DFT results

[HSE06] Y3Ni2Si2 (Immm), (010) surface, 4.1 Å film: work function = 3.29 eV
[LDA] ordered Sc0.25Al0.75N (P-43m, #215): θ_D from the mean sound velocity = 739.4 K
[r2SCAN+D4] Cd2HgSe2Te (Imm2), Bi substituting for Te, 1 in 5: substitution energy = 1.84 eV
[r2SCAN+D3(BJ)] (11-20) ZrTa2NbN4 surface (P-6m2, #187), thickness t = 4.5 Å: E_surf = 3.03 J/m²
[r2SCAN+SOC] Ti2STe3 (Pm), Sb substituting for Te (site 2 of 3), 1 in 12: mean density of states in a window of roughly ±0.4 eV centred on E_F = 0.398 states/eV per atom
[BEEF-vdW] YAu, (100)-cut slab, around 11 Å in thickness: work function = 3.53 eV
[SevenNet-0 (machine-learned potential)] Y2RhAl4Ge2 (I4/mmm, #139): elastic stiffness coefficient c44 = 15.85 GPa, polycrystalline Poisson's ratio ν (Hill average) = 0.388, polycrystalline P-wave velocity = 4.795 km s⁻¹, polycrystalline transverse sound velocity = 2.051 km s⁻¹, θ_D from the mean sound velocity = 256.9 K
[HSE06] Al4Zr2C5 (R-3m, #166): mean density of states in a window of roughly ±0.4 eV centred on E_F = 0.115 states/eV per atom
[PBEsol] PtNiF2 (R-3m, #166), Pt_{Ni}⁰, 36-atom supercell, elemental reference states: formation enthalpy = 4.40 eV
[PBEsol] ordered Hg0.2Zn0.8Se0.8Te0.2 (Cm, #8): volume = 24.6 A^3/atom
[WC] (100) Ti5In2Sb surface (I4/mmm, #139), thickness t = 10.4 Å: mean density of states in a window of roughly ±0.2 eV centred on E_F = 1.041 states/eV per atom
[r2SCAN] Sc5SbTe4 (I4/m, #87): mean density of states in a window of roughly ±0.4 eV centred on E_F = 0.698 states/eV per atom
[HSE06] KAlSeTe (I212121, #24): theoretical E_gap = 3.41 eV
[PET-MAD-S 1.6+D3(BJ) (machine-learned potential)] PtSn2Nb2S10 (Cm, #8), isolated sheet, 1 ML: formation enthalpy = -0.71 eV/atom
[LDA] (100) NaO2Cl surface (C2/c, #15), thickness t = 8.7 Å: conduction band minimum below the vacuum level = 2.56 eV
[PBEsol] V2MoCr (Fm-3m): volume = 13.0 A^3/atom
[PBEsol+DMFT] VGe3O8 (Immm, #71): largest persistent d-electron local moment in the paramagnet = 1.009 Bohr magnetons, maximum equal-time d-shell moment = 1.542 Bohr magnetons
[HSE06] LaNiO3 (R-3c), Hf substituting for La, 1 in 8 (remark: doubtful: the k-mesh, or the interpolation on it, may be too coarse): mean density of states in a window of roughly ±0.4 eV centred on E_F = 0.073 states/eV per atom
[PBEsol+D3(BJ)] (010) BeCdSe2 surface (Pmc21, #26), thickness t = 13.9 Å: theoretical direct band gap = 1.674 eV
[r2SCAN] Co2Ag2Cu (R3m), (11-20) surface, 5.3 Å film: theoretical E_gap = 0.00 eV
[MS1] Pb3TiSn2O9 (P3m1), neutral Pb vacancy (site 1 of 3), 30-atom cell: theoretical largest E_g near the Fermi energy = 2.695 eV, theoretical energy gap between occupied and unoccupied states = 0.000 eV
[HSE06] LaLuNi2Sn (Cmmm) (remark: doubtful: it includes the strain energy of another functional's geometry): alloy formation enthalpy from the P4/mbm parent compounds La2Ni2Sn and Lu2Ni2Sn = 28.62 meV per atom
[SCAN+rVV10] A15 Mo3Ge (Pm-3n, #223), Ta_{Mo}, 1 in every 24 substituted: mean density of states in a window of roughly ±0.4 eV centred on E_F = 0.473 states/eV per atom
[r2SCAN] Mg3Pd2Ag3 (P-62m, #189), Mn_{Mg}, 1 in every 9 substituted: substitution energy = 0.51 eV
[MS-PBEl] SrPt2CuGa (I-4m2), (100) surface, 8.3 Å film: mean density of states in a window of roughly ±0.2 eV centred on E_F = 0.476 states/eV per atom
[PBEsol] anticotunnite dimagnesium silicide, Ga_{Si}, 1 in every 16 substituted: mean density of states in a window of roughly ±0.4 eV centred on E_F = 0.260 states/eV per atom
[SevenNet-l3i5+D3(BJ) (machine-learned potential)] Mg2ZnO3 (P2/m, #10): volume = 9.5 A^3/atom
[PBEsol] La2CuO4 (lanthanum copper oxide) (Cmce, #64), Co_{Cu}, 1 in every 4 substituted: mean density of states in a window of roughly ±0.4 eV centred on E_F = 0.219 states/eV per atom, spin polarization around the Fermi energy = -31.80 %, net spin magnetisation per cell = 1.717 Bohr magnetons, largest local magnetic moment (spin contribution) = 1.691 Bohr magnetons
[PET-OMat-S (machine-learned potential)] Ba3CaS4 (Cmmm): formation enthalpy = -2.05 eV/atom
[HSE06] Cd2SSe (I-42d), (110) surface, 8.4 Å film: theoretical E_gap = 2.41 eV
[HSE06+D3(BJ)] Hf2PSe2 (R-3m, #166), isolated sheet, N = 2 layers: mean density of states in a window of roughly ±0.2 eV centred on E_F = 0.244 states/eV per atom
[BEEF-vdW] (100) Pt5Al surface (C2/m, #12), thickness t = 17.2 Å: work function = 5.54 eV